Simulation summary

Q: What does harmonic transition-state theory on RPBE//rev-vdW-DF2 give for acac dissociation from adsorbed Al(acac)(CH3)2 to Al(CH3)2* + acac* on Co(0001) (acac: acetylacetonate) (remark: a lower path, on which other bonds change too, may exist; only an estimate, as no saddle converged; further bonds break past the saddle; the reactant is unbound in this method, so this means little)?
A: The lg(k_fwd/s⁻¹) at 200 °C is -3.5, the lg(k_fwd/s⁻¹) at 300 °C is -0.7 and the lg(k_fwd/s⁻¹) at 400 °C is 1.3.

Task: estimate the harmonic transition-state theory on optB88-vdW//rev-vdW-DF2 result for the reaction CH2C(CH)CH2* → CH2C(C)CH2* + H* on Al/Cu-terminated η2-CuAl(001) (axes b < c < a) (remark: the same calculation in rev-vdW-DF2 missed its lab check on barriers).
Answer: lg(k_fwd/s⁻¹) at 200 °C -1.7, lg(k_fwd/s⁻¹) at 300 °C 1.0, lg(k_fwd/s⁻¹) at 400 °C 2.8 and log10 of the reverse rate constant in s⁻¹ at 300 °C, per site at unit coverages 4.9

Task: estimate the harmonic transition-state theory on r²SCAN+rVV10//rev-vdW-DF2 result for Al(CH3CH(CH2)CH3)2Cl* → Al(CH3CH(CH2)CH3)Cl* + CH3CH(CH2)CH3* on the Al-terminated Ni2Al3(10-11) surface (remark: the same calculation in rev-vdW-DF2 missed its lab check on barriers).
Answer: lg(k_fwd/s⁻¹) at 200 °C 7.7, lg(k_fwd/s⁻¹) at 300 °C 8.6, lg(k_fwd/s⁻¹) at 400 °C 9.2, log10 of the reverse rate constant in s⁻¹ at 300 °C, per site at unit coverages 4.8 and log10 of the reactive sticking coefficient at 300 °C 0.0

Task: estimate the harmonic transition-state theory on RPBE//rev-vdW-DF2 result for the NbSi2(10-12) surface reaction N(CH3)2* → CH3NCH2* + H* (Si-terminated slab, 13.7 at./nm² of preadsorbed Si) (1.53 nm² cell) (remark: the surface itself rearranges; the layer rearranges into a higher form than its reference, and a lower one may exist; the layer has a lower arrangement that the search missed).
Answer: lg(k_fwd/s⁻¹) at 200 °C 0.0, lg(k_fwd/s⁻¹) at 300 °C 2.2 and lg(k_fwd/s⁻¹) at 400 °C 3.8

Task: estimate the harmonic transition-state theory on r²SCAN+rVV10//rev-vdW-DF2 result for the reaction Ta((CH3)3CN)(HN(CH3)2)(N(CH3)2)2(NH2)* → Ta((CH3)3CN)(N(CH3)2)2(NH2)* + HN(CH3)2* on N-terminated ε-TaN(10-11) (remark: the same calculation in rev-vdW-DF2 missed its lab check on barriers; the barrier may be too low, as DFT didn't follow the whole path).
Answer: lg(k_fwd/s⁻¹) at 200 °C 12.5, lg(k_fwd/s⁻¹) at 300 °C 12.5, lg(k_fwd/s⁻¹) at 400 °C 12.5 and log10 of the reverse rate constant in s⁻¹ at 300 °C, per site at unit coverages -8.3

Q: What does harmonic transition-state theory on r²SCAN+rVV10//rev-vdW-DF2 give for the elementary step CF4* + * → CF3* + F* on Rh(100) (remark: the same calculation in rev-vdW-DF2 missed its lab check on barriers; the program warned about an electronic state)?
A: The lg(k_fwd/s⁻¹) at 200 °C is -4.3, the lg(k_fwd/s⁻¹) at 300 °C is -1.2, the lg(k_fwd/s⁻¹) at 400 °C is 1.0, the log10 of the reverse rate constant in s⁻¹ at 300 °C, per site at unit coverages is -6.9 and the log10 of the reactive sticking coefficient at 300 °C is -14.0.

Task: estimate the harmonic transition-state theory on optB88-vdW//rev-vdW-DF2 result for the reaction Ru(C2H5)Cp(CO)2* + O* → Ru(C2H5)(CO)2* + cyclo[CH(O)CHCHCHCH]* on Ru(0001) precovered with 7.5 O per nm² (1.59 nm² cell) (remark: the same calculation in rev-vdW-DF2 missed its lab check on clean surfaces' barriers; an adsorbed state may be short-lived; the barrier may be far too high, as the path may not begin at the reactant's lowest pose; the barrier may be too low, as DFT didn't follow the whole path; DFT didn't follow the whole path; may be too fast, as any rise to the separated fragments isn't counted).
Answer: log10 of the forward rate constant in s⁻¹ at 200 °C, per site at unit coverages -15.9, log10 of the forward rate constant in s⁻¹ at 300 °C, per site at unit coverages -10.6 and log10 of the forward rate constant in s⁻¹ at 400 °C, per site at unit coverages -6.9

Q: What does harmonic transition-state theory on optB88-vdW//rev-vdW-DF2 give for the reaction ScBr3* → ScBr2* + Br* on Al/Sc-terminated Al3Sc(111) precovered with 10.3 H per nm² (1.16 nm² cell) (remark: the same calculation in rev-vdW-DF2 missed its lab check on clean surfaces' barriers; the barrier may be too high, as the path starts above the reactants' lowest state; no saddle was found on the path; may be too fast, as any rise to the separated fragments isn't counted)?
A: The lg(k_fwd/s⁻¹) at 200 °C is 2.0, the lg(k_fwd/s⁻¹) at 300 °C is 4.1, the lg(k_fwd/s⁻¹) at 400 °C is 5.5 and the base-10 logarithm of the reaction probability per incident gas molecule at 300 °C, if not blocked by the layer is 0.0.

Task: estimate the harmonic transition-state theory on optB88-vdW//rev-vdW-DF2 result for the reaction Hf(NH2)Cp2* → Hf(NH2)(Cp)* + (Cp)* on Hf/N-terminated HfN(100) (remark: the same calculation in rev-vdW-DF2 missed its lab check on barriers).
Answer: lg(k_fwd/s⁻¹) at 200 °C 11.9, lg(k_fwd/s⁻¹) at 300 °C 12.1, lg(k_fwd/s⁻¹) at 400 °C 12.2 and log10 of the reverse rate constant in s⁻¹ at 300 °C, per site at unit coverages 7.3

Task: estimate the harmonic transition-state theory on optB88-vdW//rev-vdW-DF2 result for the elementary step SiH2I2* + * → SiH2I* + I* on Mo5Si3(110) with Si termination (remark: the same calculation in rev-vdW-DF2 missed its lab check on barriers; the barrier may be too low, as DFT didn't follow the whole path; it probably has a faster way to split).
Answer: lg(k_fwd/s⁻¹) at 200 °C 8.0, lg(k_fwd/s⁻¹) at 300 °C 8.9, lg(k_fwd/s⁻¹) at 400 °C 9.5, log10 of the reverse rate constant in s⁻¹ at 300 °C, per site at unit coverages 0.7 and log10 of the reactive sticking coefficient at 300 °C 0.0

Task: estimate the harmonic transition-state theory on optB88-vdW//rev-vdW-DF2 result for the surface reaction RuF* → Ru* + F* on the Al/Ru-terminated RuAl(110) surface (remark: the same calculation in rev-vdW-DF2 missed its lab check on barriers; the saddle has no imaginary mode on a rigid slab).
Answer: lg(k_fwd/s⁻¹) at 200 °C 8.8, lg(k_fwd/s⁻¹) at 300 °C 9.4, lg(k_fwd/s⁻¹) at 400 °C 9.9 and log10 of the reverse rate constant in s⁻¹ at 300 °C, per site at unit coverages 11.1

Q: What does harmonic transition-state theory on optB88-vdW//rev-vdW-DF2 give for the reaction SiI2N(CH3)2* → N(CH3)2* + SiI2* on Si-terminated HfSi(210) (axes b < c < a) (remark: the same calculation in rev-vdW-DF2 missed its lab check on barriers; only an estimate, as no saddle converged)?
A: The lg(k_fwd/s⁻¹) at 200 °C is 9.2, the lg(k_fwd/s⁻¹) at 300 °C is 9.7, the lg(k_fwd/s⁻¹) at 400 °C is 10.1 and the log10 of the reverse rate constant in s⁻¹ at 300 °C, per site at unit coverages is 10.5.

Q: What does harmonic transition-state theory on RPBE//rev-vdW-DF2 give for the reaction Rh(Cp)* → Rh(cyclo[CCHCHCHCH])* + H* on Al/Rh-terminated RhAl(110) precovered with 4.9 AlCl per nm² (1.01 nm² cell) (remark: an adsorbed state may be short-lived)?
A: The lg(k_fwd/s⁻¹) at 200 °C is -6.4, the lg(k_fwd/s⁻¹) at 300 °C is -3.0, the lg(k_fwd/s⁻¹) at 400 °C is -0.6 and the log10 of the reverse rate constant in s⁻¹ at 300 °C, per site at unit coverages is 5.6.

Q: What does harmonic transition-state theory on rev-vdW-DF2 give for the reaction Al(C2H5)2(acac)* → Al(C2H5)(acac)* + C2H5* on Al-terminated NiAl(100) (acac: acetylacetonate) (remark: this method missed its lab check on barriers)?
A: The lg(k_fwd/s⁻¹) at 200 °C is 8.5, the lg(k_fwd/s⁻¹) at 300 °C is 9.1, the lg(k_fwd/s⁻¹) at 400 °C is 9.5, the log10 of the reverse rate constant in s⁻¹ at 300 °C, per site at unit coverages is 2.1 and the log10 of the reactive sticking coefficient at 300 °C is 0.0.

Task: estimate the harmonic transition-state theory on r²SCAN+rVV10//rev-vdW-DF2 result for the reaction Mo(C6H6)(CO)3* + O* → Mo(CO)3* + cyclo[CH(O)CHCHCHCHCH]* on Mo(110) precovered with 9.1 O per nm² (1.75 nm² cell) (remark: the same calculation in rev-vdW-DF2 missed its lab check on clean surfaces' barriers; the path's real top is probably higher; only an estimate, as no saddle converged; may be too fast, as any rise to the separated fragments isn't counted).
Answer: log10 of the forward rate constant in s⁻¹ at 200 °C, per site at unit coverages -34.1, log10 of the forward rate constant in s⁻¹ at 300 °C, per site at unit coverages -25.9 and log10 of the forward rate constant in s⁻¹ at 400 °C, per site at unit coverages -20.1

Q: What does harmonic transition-state theory on r²SCAN+rVV10//rev-vdW-DF2 give for the reaction Ni(acac)2* → Ni(CH3C(O)CHC(CH2)O)(acac)* + H* on Ni/Si-terminated NiSi(111) precovered with 2.6 N(CH3)2 per nm² (1.54 nm² cell, acac: acetylacetonate) (remark: the same calculation in rev-vdW-DF2 missed its lab check on clean surfaces' barriers; the layer rearranges into a higher form than its reference, and a lower one may exist; an adsorbed state may be short-lived; a lower path, on which other bonds change too, may exist; only an estimate, as no saddle converged; may be too fast, as any rise to the separated fragments isn't counted)?
A: The lg(k_fwd/s⁻¹) at 200 °C is 0.8, the lg(k_fwd/s⁻¹) at 300 °C is 2.9 and the lg(k_fwd/s⁻¹) at 400 °C is 4.5.